the gas-phase ligand exchange ZrH3Cl + BH3 → ZrH4 + BH2Cl by ωB97X-D3(BJ) => Zr–Cl bond distance (reacting bond, first reactant) 2.31 Å, first-reactant Mayer bond order for the Zr–Cl bond that undergoes reaction 1.12, Hirshfeld charge of Zr in the first reactant 0.70 e, length of the boron–hydrogen bond that reacts in the second reactant 1.20 Å, MBO of the reacting B–H bond in reactant 2 0.98, Hirshfeld (stockholder) charge of boron in the second reactant 0.18 e